DFT results

With PBE0-D3(BJ)//ωB97X-D3(BJ), we obtain for dissociative electron attachment to gas-phase ZrH2F yielding H⁻ and ZrHF (remark: not checked against measurements) a 0 K thermochemical threshold energy of 2.43 eV.

Calculations on BI3 adsorbed on the Cu (111) facet with detailed balance with unit sticking on rev-vdW-DF2 (remark: this method missed its lab check on binding energies; some starts fell apart, so it may be short-lived) yield a log10 k_des(200 °C) in s⁻¹ of -3.5, a log10 k_des(300 °C) in s⁻¹ of -0.1 and a log10 k_des(400 °C) in s⁻¹ of 2.3.